Calculated properties

At the DFT (LDA) level, GaAlSbP (space group Pm) shows a calculated energy band gap of 0.39 eV.

At the hybrid DFT (HSE06) level, the Ni5Cu(11-20) surface (space group P-6m2) (d_slab = 4.9 Å) shows a calculated energy band gap of 0.00 eV.

According to HISS, a (001) thin film of Pb2O3 (roughly 9 Å in thickness, outermost Pb sites occupied by Sn) has a calculated energy band gap of 1.89 eV.

According to hybrid DFT (HSE06), the (100) surface of MgSnFeF6 (space group C2) (7.9 Å film) has a calculated energy band gap of 3.81 eV.

According to r2SCAN0, HgZn3S2Te2 (space group Cm) has a calculated energy band gap of 1.08 eV.

According to HISS, MnP-type PdGe (space group Pnma) has a calculated energy band gap of 0.00 eV.

At the hybrid DFT (HSE06) level, the (100) surface of MgZn2Se2Te (space group Imm2) (4.1 Å film) shows a calculated energy band gap of 3.58 eV.

At the r2SCAN+rVV10 level, SrMnF6 (space group R-3m) shows a calculated energy band gap of 3.35 eV.

According to r2SCAN+SOC, the HfTiN2(11-20) surface (space group R-3m) (d_slab = 7.7 Å) has a calculated energy band gap of 0.00 eV.

At the vdW-DF3-opt2 level, the YCo2Si2(100) surface (space group I4/mmm) (d_slab = 5.7 Å) shows a calculated energy band gap of 0.00 eV.

According to DFT (r2SCAN), the (001) surface of Ta3Au2 (space group I4/mmm) (22.8 Å film) has a calculated energy band gap of 0.00 eV.

According to HSE12, Y3RhIn2Al3 (space group P-62m) has a calculated energy band gap of 0.00 eV.

At the DFT-PBEsol level, the Pt3Au2Cu4(100) surface (space group C2/m) (d_slab = 8.0 Å) shows a calculated energy band gap of 0.00 eV.

According to hybrid DFT (HSE06), the Sr3MgIn2(110) surface (space group P4/mmm) (d_slab = 8.6 Å) has a calculated energy band gap of 0.00 eV.

According to hybrid DFT (HSE06), the Zr4Zn3Al(110) surface (space group P4/mmm) (d_slab = 4.3 Å) has a calculated energy band gap of 0.00 eV.

According to HSE03+SOC, the Sc2GeTe4(001) surface (space group P-1) (d_slab = 6.4 Å) has a calculated energy band gap of 0.00 eV.

According to hybrid DFT (HSE06), the HfRhCuZn(110) surface (space group F-43m) (d_slab = 10.9 Å) has a calculated energy band gap of 0.00 eV.

According to r2SCAN+D3(BJ), a two-dimensional crystal of VSnS4 (space group P2/c) (2L) has a calculated energy band gap of 0.32 eV.

At the r2SCAN+SOC level, La6PSb5 (space group C2/m) shows a calculated energy band gap of 0.00 eV.

According to r2SCAN+D3(BJ), AgSb2F12 (space group P-1) has a calculated energy band gap of 0.00 eV.

At the hybrid DFT (HSE06) level, wurtzite AlSb (space group P63mc) shows a calculated energy band gap of 1.61 eV. In experiments on AlSb (phase not stated), the band gap is 1.6 eV (indirect, conduction minimum near X).

According to DFT (r2SCAN), the Ti2Pd3(010) surface (space group Cmcm) (d_slab = 7.0 Å) has a calculated energy band gap of 0.00 eV.

According to rVV10, CsMgTlF4 (space group I4mm) has a calculated energy band gap of 4.11 eV.

At the DFT-PBEsol level, Ca8As4BrClI2 (space group P2/m) (remark: doubtful: it relaxed to a cell whose proportions differ from the given one's by over 8%) shows a calculated energy band gap of 1.31 eV.

According to DFT-PBEsol, the double perovskite Sc2MnNiO6(010) surface (d_slab = 5.3 Å) (remark: not the ground state) has a calculated energy band gap of 0.20 eV.

According to WC, SrAu3Ga2 (space group P6/mmm) has a calculated energy band gap of 0.00 eV.

According to HISS, the V5GaAl2(100) surface (space group I4/mmm) (d_slab = 3.7 Å) has a calculated energy band gap of 0.00 eV.

At the AM05 level, the Sc2PdAg(110) surface (space group Fm-3m) (d_slab = 7.0 Å) shows a calculated energy band gap of 0.00 eV.

According to r2SCAN+rVV10, Y3Te2S2 (space group C2/m) has a calculated energy band gap of 0.00 eV.

According to r2SCAN+SOC, the Ti3Ru2Cu(110) surface (space group P4/mmm) (d_slab = 8.6 Å) has a calculated energy band gap of 0.00 eV.

According to hybrid DFT (HSE06), Al4SbP3 (space group P-43m) has a calculated energy band gap of 1.20 eV.

According to HSE03+SOC, TaNbAgS4 (space group P3m1) has a calculated energy band gap of 0.00 eV.